1. EuOI (europium(III) oxyiodide) [#129]: rev-vdW-DF2 density of states within about 0.2 eV of the Fermi level 2.051 states/eV per atom, spin polarisation near the Fermi level 98.06 %, largest spin moment on one atom 6.124 μB